Simulation summary

formula	symmetry	system	method	remark	result
Fe8N	I4/mmm	-	MACE-MPA-0 (machine-learned potential)	-	volume 11 Å3/atom
RbKNaSb	F-43m	-	PET-OMat-S (machine-learned potential)	-	Hill shear modulus 5.19 GPa; Young's modulus (Voigt–Reuss–Hill average) 13.96 GPa; c11 23.06 GPa; c12 10.72 GPa; c44 4.63 GPa; ν (Hill average) 0.343
(101) NbSiSb surface	P4/nmm	13.3 Å film	HISS	doubtful: it includes the strain energy of another functional's geometry	surface formation energy 1.9 J/m2
TaCo5	Cmmm	-	r2SCAN+rVV10	-	near-Fermi-level density of states (DOS, window half-width ≈ 0.4 eV) 0.718 states/eV per atom; spin polarization near the Fermi level -56.02 %; highest spin magnetic moment among all atomic sites 1.738 Bohr magnetons
yttrium(III) selenide (Y2Se3)	R-3c	(10-11) facet, 8.8 Å film	DFT (LDA)	-	ionization potential (IP) 6.5 eV
AgIn4	I4/mmm	neutral In vacancy (VIn) (next to 4 Ag and 8 In), 25-atom cell	DFT (r2SCAN)	-	mean outward NN displacement Δr around the defect -0.128 Å; maximum displacement of a host atom from its unrelaxed position 0.229 Å
Ta4WRu3	I4/mmm	neutral Ru vacancy (14-fold site), 32-atom cell, from the pure elements	DFT (r2SCAN)	-	E_form 2.0 eV
germanium-III	-	Re at a substitutional site (ReGe) (site 1 of 2), 1 in 48	WC	doubtful: it includes the strain energy of another functional's geometry	ΔE_sub 3.5 eV